DFT results

α-quartz SiO2, germanium replacing silicon (GeSi), charge -1, spin 1/2, about C1 symmetry, nucleus: O with 2 Si at 1.60 to 1.63 Å, 3.29 Å from the atom with the most spin by HSE06 (remark: a lower, rearranged state exists) → smallest-magnitude principal value of the ¹⁷O hyperfine tensor -13.1 MHz, principal component of A(¹⁷O) with the second-largest magnitude -13.2 MHz, largest-magnitude principal value of the ¹⁷O hyperfine tensor -16.5 MHz, core-polarization contribution to the ¹⁷O isotropic hyperfine coupling constant 0.41 MHz
alpha-Al2O3 (space group R-3c, #167), oxygen self-interstitial adjacent to an oxygen self-interstitial (O_i–O_i), charge +1, spin 1/2, about C1 symmetry, nucleus: O with 4 Al at 1.84 to 2.05 Å, 2.25 Å from the atom with the most spin by HSE06 → smallest-magnitude principal value of the ¹⁷O hyperfine tensor -9.01 MHz, principal component of A(¹⁷O) with the second-largest magnitude -9.20 MHz, largest-magnitude principal value of the ¹⁷O hyperfine tensor -58.2 MHz, core-polarization contribution to the ¹⁷O isotropic hyperfine coupling constant 13.3 MHz
monoclinic HfO2 (space group P21/c), La on Hf's site next to a vacancy of O, charge 0, spin 1/2, on the O site with 3 Hf at a mean 2.08 Å, about C1 symmetry, nucleus: O with 4 Hf at 2.15 to 2.29 Å, 2.17 Å from the atom with the most spin by HSE06 → smallest-magnitude principal value of the ¹⁷O hyperfine tensor -13.3 MHz, principal component of A(¹⁷O) with the second-largest magnitude -13.7 MHz, largest-magnitude principal value of the ¹⁷O hyperfine tensor -30.2 MHz, core-polarization contribution to the ¹⁷O isotropic hyperfine coupling constant 3.56 MHz
ZnGaInO4 (space group P2/m, #10), interstitial fluorine atom adjacent to magnesium replacing zinc (F_i–Mg_Zn), Ga and Zn ordered in rows, charge 0, spin 1/2, about C1 symmetry, nucleus: O with 1 Ga at 1.81 Å, 1 Zn at 2.08 Å and 1 Mg at 2.18 Å, with the most spin by HSE06 (remark: a lower, rearranged state exists) → smallest-magnitude principal value of the ¹⁷O hyperfine tensor 56.2 MHz, principal component of A(¹⁷O) with the second-largest magnitude 56.6 MHz, largest-magnitude principal value of the ¹⁷O hyperfine tensor -247 MHz, core-polarization contribution to the ¹⁷O isotropic hyperfine coupling constant 87.2 MHz
wurtzite ZnO (space group P63mc, #186), zinc vacancy adjacent to nitrogen replacing oxygen (VZn–NO), charge -2, spin 1/2, about Cs symmetry, nucleus: O with 4 Zn at 1.95 to 2.03 Å, 3.12 Å from the atom with the most spin, mean of 2 alike by HSE06 → smallest-magnitude principal value of the ¹⁷O hyperfine tensor -0.60 MHz, principal component of A(¹⁷O) with the second-largest magnitude -0.78 MHz, largest-magnitude principal value of the ¹⁷O hyperfine tensor -4.81 MHz, core-polarization contribution to the ¹⁷O isotropic hyperfine coupling constant 0.80 MHz